DFT results

formula & space group & system & method & remark & work function [eV] \\
\hline
gamma′-Ni$_3$Ga(111) slab & - & film thickness 8.1 Å & PBEsol & - & 4.92 \\
CoAgAl$_2$(110) slab & P4/mmm & film thickness 6.1 Å & vdW-DF-C09 & doubtful & 4.65 \\